Computed values

Crystal & Symmetry & Case & Method & Remark & Result \\
\hline
bixbyite In2O3 & Ia-3 & N on O's site next to Zr on In's site, in its lowest form at each charge & DD-r2SCAN & the pair may not be bound; its two charges lie on unlike sites or axes; not checked against measurements & (2+/0) charge transition level above the VBM 1.83 eV; pressure coefficient of the energy separation from the VBM up to the (+2/0) level -9 meV/GPa; pressure dependence of the (+2/0) level depth below E$_{C}$, d(E$_{C}$ − E$_{T}$)/dP 45 meV/GPa \\
HfZrO$_{4}$ & Pc, No. 7 & V$_{\mathrm{O}}$–V$_{\mathrm{Zr}}$, on the O sublattice with 1 Hf and 2 Zr neighbours, average bond length 2.11 Å, total magnetization 0 μB for q = -2 and 1 μB for q = -3 & DD-r2SCAN & - & (2-/3-) charge transition level above the VBM 5.37 eV; (2-/3-) charge transition level below the CBM 0.96 eV \\
In on Si's site in free-standing monolayer WSi2N4 & - & - & rev-vdW-DF2 & a shallow level, mostly set by the cell's size; depends on the cell's size; such values missed their lab check & (0/-) charge transition level above the VBM 0.41 eV; (0/-) charge transition level below the CBM 1.67 eV; charge-state transition energy E(0/-1) on the absolute vacuum scale -4.94 eV \\
P-for-Cl substitution in a freestanding monolayer of BiOCl & - & - & r2SCAN+rVV10 & a shallow level, mostly set by the cell's size; depends on the cell's size; one charge is never the lowest in HSE06 (negative U); such values missed their lab check & (2+/+) charge transition level above the VBM 2.78 eV; (2+/+) charge transition level below the CBM 0.42 eV; charge-state transition energy E(+2/+1) on the absolute vacuum scale -4.93 eV \\
wurtzite AlN & P63mc & Sc on Al's site next to interstitial N, in its lowest form at each charge & r2SCAN meta-GGA & not checked against measurements & (+/0) charge transition level above the VBM 1.21 eV; pressure coefficient of the energy separation from the VBM up to the (+1/0) level -10 meV/GPa; pressure dependence of the (+1/0) level depth below E$_{C}$, d(E$_{C}$ − E$_{T}$)/dP 52 meV/GPa \\
ceria (CeO$_{2}$) & Fm-3m, No. 225 & Er$_{\mathrm{Ce}}$ center & r2SCAN with HSE06 band edges & r2SCAN misplaces the host's 4f levels; the host's gap may be too narrow; the carriers probably lie mostly on the host's atoms; this method missed its lab check & (2+/+) charge transition level above the VBM 0.87 eV; (2+/+) charge transition level below the CBM 2.76 eV; (+/-) charge transition level above the VBM 0.94 eV; (+/-) charge transition level below the CBM 2.69 eV \\
monoclinic BiSbTe$_{3}$ & P2/m, No. 10 & I$_{\mathrm{Te}}$ center, ordered alloy, 2n, first shell of 1 Sb plus 2 Bi averaging 3.04 Å & HSE06 + a hydrogenic model with r2SCAN's band mass & an unsure finite-size correction; spin-orbit coupling matters here, and is left out; this method missed its lab check & (+/0) charge transition level above the VBM 0.63 eV; (+/0) charge transition level below the CBM 0.00 eV \\
As2Se3 & C2/m & vanadium (V, which isn't a vacancy) on As's site, on the 4i site with 6 Se neighbours at a mean 2.68 Å & r2SCAN+rVV10 with HSE06 band edges & less sure for a partly filled d or f shell; this method missed its lab check & (+/0) charge transition level above the VBM 0.21 eV; (+/0) charge transition level below the CBM 0.85 eV \\
beta-Ga2O3 & C2/m & Be on Ga's site next to Fe on Ga's site, in its lowest form at each charge & HSE06 hybrid DFT & not checked against measurements & (0/-) charge transition level above the VBM 1.30 eV; pressure coefficient of the energy separation from the VBM up to the (0/-1) level 4 meV/GPa; pressure dependence of the (0/-1) level depth below E$_{C}$, d(E$_{C}$ − E$_{T}$)/dP 42 meV/GPa \\
ordered AlSb0.125As0.875 & F-43m, no. 216 & Bi on the Al site, ordered-alloy host, Wyckoff position 16e, coordinated by 4 As atoms (mean bond length 2.48 Å) & G0W0@r2SCAN + r2SCAN relaxation energies & spin-orbit coupling matters here, and is left out; not converged with the cell's size; not checked against measurements & (+/0) charge transition level above the VBM 0.82 eV \\
zircon-type HfSiO$_{4}$ & - & Au$_{\mathrm{i}}$ center & G0W0@r2SCAN + r2SCAN relaxation energies & a lower state may be missing; spin-orbit coupling matters here, and is left out; less sure for a partly filled d or f shell; the carriers may be the host's own; the host's gap may be too narrow; not converged with the cell's size; not checked against measurements & (2+/+) charge transition level above the VBM 1.85 eV; (+/-) charge transition level above the VBM 4.79 eV \\
quartz (SiO$_{2}$) & P3$_{2}$21, No. 154 & F$_{\mathrm{O}}$–Sn$_{\mathrm{Si}}$, overall spin moment 0 μB when the defect charge is +1, 1 μB when it is 0, metastable arrangement when it is +1 & HISS & it has rearranged away from the named sites; this method missed its lab check & (+/0) charge transition level above the VBM 4.56 eV; (+/0) charge transition level below the CBM 4.42 eV \\
diamond cubic Si & Fd-3m & Au on Si's site next to interstitial Fe, in its lowest form at each charge & r2SCAN meta-GGA & the spin is unsure & (0/-) charge transition level above the VBM 0.62 eV; pressure coefficient of the energy separation from the VBM up to the (0/-1) level 3 meV/GPa; pressure dependence of the (0/-1) level depth below E$_{C}$, d(E$_{C}$ − E$_{T}$)/dP -20 meV/GPa \\
cubic Ga$_{3}$AlP$_{4}$ & P-43m, No. 215 & Co$_{\mathrm{Ga}}$ center, atomically ordered alloy & HSE06 hybrid DFT & less sure for a partly filled d or f shell; this method missed its lab check & (0/-) charge transition level above the VBM 0.27 eV; (0/-) charge transition level below the CBM 2.02 eV \\
cubic C & Fd-3m, No. 227 & Si$_{\mathrm{C}}$–H$_{\mathrm{i}}$, overall spin moment 1 μB when the defect charge is 0, 0 μB when it is -1, metastable arrangement when it is 0 & r2SCAN meta-GGA & the pair isn't bound at some charges; this method missed its lab check & (0/-) charge transition level above the VBM 2.74 eV; (0/-) charge transition level below the CBM 1.62 eV \\
tetragonal Al$_{2}$SbAs & P-4m2, No. 115 & P$_{\mathrm{Al}}$ center, atomically ordered alloy & G0W0@r2SCAN + r2SCAN+rVV10 relaxation energies & spin-orbit coupling matters here, and is left out; not converged with the cell's size; not checked against measurements & (2+/+) charge transition level above the VBM 0.43 eV; (+/0) charge transition level above the VBM 0.82 eV \\
Ni adatom on the S side of free-standing monolayer Janus 2H-MoSSe & - & - & dielectric-dependent range-separated hybrid r2SCAN & such values missed their lab check & (+/0) charge transition level above the VBM 0.75 eV; (+/0) charge transition level below the CBM 1.84 eV; charge-state transition energy E(+1/0) on the absolute vacuum scale -5.58 eV \\
θ-Al$_{2}$O$_{3}$ & C2/m, No. 12 & Si$_{\mathrm{Al}}$–Si$_{\mathrm{Al}}$, most stable configuration of each charge state & r2SCAN meta-GGA & the pair may not be bound; its two charges lie on unlike sites or axes; not checked against measurements & (2+/0) charge transition level above the VBM 4.44 eV; pressure coefficient of the energy separation from the VBM up to the (+2/0) level 5 meV/GPa; pressure dependence of the (+2/0) level depth below E$_{C}$, d(E$_{C}$ − E$_{T}$)/dP 40 meV/GPa \\
Sb interstitial in hydrogenated amorphous silicon (a-Si:H, 10 at.% H) & - & ensemble mean over amorphous models, lowest-energy site in each & DD-PBE0 on r2SCAN geometries & not checked against measurements; a learned potential made the glass; an electronic state is unsure; a charge between them is left out, as it didn't stay on the guest & (+/-) charge transition level above the VBM 0.75 eV \\
β-Si$_{3}$N$_{4}$ & - & B$_{\mathrm{Si}}$–Mg$_{\mathrm{Si}}$, most stable configuration of each charge state & DD-r2SCAN & its two charges lie on unlike sites or axes; not checked against measurements & (0/2-) charge transition level above the VBM 1.50 eV; pressure coefficient of the energy separation from the VBM up to the (0/-2) level -5 meV/GPa; pressure dependence of the (0/-2) level depth below E$_{C}$, d(E$_{C}$ − E$_{T}$)/dP 19 meV/GPa \\
4H-SiC & - & P$_{\mathrm{C}}$–V$_{\mathrm{C}}$, hk configuration on C sites, total magnetic moment 0 μ_B for q = +1 and 1 μ_B for q = 0 & HSE06 hybrid DFT & one charge is never the lowest (negative U) & (+/0) charge transition level above the VBM 2.29 eV; (+/0) charge transition level below the CBM 0.85 eV \\
monoclinic ZrO2 & P21/c & Nb on Zr's site next to Si on Zr's site, in its lowest form at each charge & r2SCAN meta-GGA & its two charges lie on unlike sites or axes; not checked against measurements & (+/0) charge transition level above the VBM 3.47 eV; pressure coefficient of the energy separation from the VBM up to the (+1/0) level 34 meV/GPa; pressure dependence of the (+1/0) level depth below E$_{C}$, d(E$_{C}$ − E$_{T}$)/dP -33 meV/GPa \\
cubic InAl$_{3}$P$_{4}$ & P-43m, No. 215 & Mn$_{\mathrm{In}}$ center, atomically ordered alloy & DD-RSH-CAM & less sure for a partly filled d or f shell; a charge may not be stable; this method missed its lab check & (+/0) charge transition level above the VBM 0.21 eV; (+/0) charge transition level below the CBM 2.33 eV; (0/-) charge transition level above the VBM 0.41 eV; (0/-) charge transition level below the CBM 2.14 eV \\
B-Ta$_{2}$O$_{5}$ & C2/c, No. 15 & Co$_{\mathrm{Ta}}$ center & DD-RSH-CAM & less sure for a partly filled d or f shell; an unsure finite-size correction; the carriers may be the host's own; a charge may not be stable; this method missed its lab check & (6+/4+) charge transition level above the VBM 1.43 eV; (6+/4+) charge transition level below the CBM 4.21 eV \\
free-standing InSe monolayer with an Si adatom & - & - & rev-vdW-DF2 & such values missed their lab check & (2+/+) charge transition level above the VBM 0.22 eV; (2+/+) charge transition level below the CBM 1.25 eV; charge-state transition energy E(+2/+1) on the absolute vacuum scale -5.94 eV \\
cubic SrTiO3 & Pm-3m & Zn on Ti's site & HSE06 hybrid DFT & the host's gap is unsure & (0/2-) charge transition level above the VBM 0.72 eV; (0/2-) charge transition level below the CBM 2.61 eV \\
wurtzite BeO & P63mc & Li on Be's site next to a vacancy of O, in its lowest form at each charge & r2SCAN meta-GGA & not checked against measurements & (+/0) charge transition level above the VBM 3.69 eV; pressure coefficient of the energy separation from the VBM up to the (+1/0) level -18 meV/GPa; pressure dependence of the (+1/0) level depth below E$_{C}$, d(E$_{C}$ − E$_{T}$)/dP 68 meV/GPa \\
ZnSe & - & Ar$_{\mathrm{i}}$ center & r2SCAN with HSE06 band edges & the carriers may be the host's own; a lower state may be missing; the host's gap may be too narrow & (2+/0) charge transition level above the VBM 0.61 eV; (2+/0) charge transition level below the CBM 1.81 eV \\
cubic Zn$_{4}$SeS$_{3}$ & P-43m, No. 215 & N$_{\mathrm{i}}$ center, atomically ordered alloy & DD-RSH-CAM & a lower state may be missing; this method missed its lab check & (+/0) charge transition level above the VBM 1.37 eV; (+/0) charge transition level below the CBM 2.34 eV; (0/-) charge transition level above the VBM 2.66 eV; (0/-) charge transition level below the CBM 1.05 eV \\
MgZn3Se4 & P-43m & interstitial Al, an ordered alloy & DD-RSH-CAM & a lower state may be missing; the guest may have taken a host atom's site; this method missed its lab check & (3+/+) charge transition level above the VBM 1.98 eV; (3+/+) charge transition level below the CBM 1.40 eV; (+/-) charge transition level above the VBM 3.20 eV; (+/-) charge transition level below the CBM 0.17 eV \\
monoclinic ScAl$_{7}$N$_{8}$ & Cm, No. 8 & Cl$_{\mathrm{i}}$ center, atomically ordered alloy & HSE06 hybrid DFT & a lower state may be missing; not converged with the cell's size; the host's gap may be too narrow; this method missed its lab check & (+/-) charge transition level above the VBM 3.10 eV; (+/-) charge transition level below the CBM 2.25 eV \\
MgZn7Se8 & F-43m & Sn on Mg's site, an ordered alloy & G0W0@r2SCAN + r2SCAN relaxation energies & the host's gap may be too narrow; not converged with the cell's size; not checked against measurements & (2+/+) charge transition level above the VBM 1.55 eV; (+/0) charge transition level above the VBM 1.93 eV \\